Simulation summary

Compound, System, Theory, Remark, Result
alpha-aluminium oxide, "complex of the O vacancy and a C dopant on an O site (V_{O}–C_{O}), M_tot = 1 μ_B at q = -1, M_tot = 0 μ_B at q = -2, metastable state at q = -2", HISS, such values missed their lab check, "vertical transition energy for radiative electron capture, initial charge state -1 1.73 eV; vertical photoionization energy for electron emission from charge state -2 4.60 eV; Eem for hole capture at q = -2 (vertical, if radiative) 4.85 eV; optical ionization energy (vertical) for hole detrapping from charge -1 7.72 eV"
fcc elemental silver, "migration of the Al_{Ag}–V_{Ag} pair, path: the lowest for long-range travel", r²SCAN, -, migration barrier 0.51 eV